Calculated properties

According to DD-PBE0 on HSE06 geometries, substitutional In on the Ga site neighboring substitutional Mn on the Ga site in wurtzite gallium(III) nitride (charge +2, spin 1, about C1 symmetry, nucleus: Ga with 4 N at 1.92 to 2.05 Å, 3.21 Å from the atom with the most spin) has a quadrupole coupling eQVzz/h of ⁶⁹Ga of 31.5 MHz and a net spin on the atom (in its Voronoi cell) of 0.008 electrons.

According to r2SCAN on HSE06 geometries, substitutional Sr on the Ga site in β-gallia (charge 0, spin 1/2, on the Ga site with 6 O at a mean 2.00 Å, about C1 symmetry, nucleus: Ga with 6 O at 1.93 to 2.09 Å, 2.09 Å from the atom with the most spin) (remark: a lower, rearranged state exists; the sign means little, as η is near 1) has a quadrupole coupling eQVzz/h of ⁶⁹Ga of -14.0 MHz.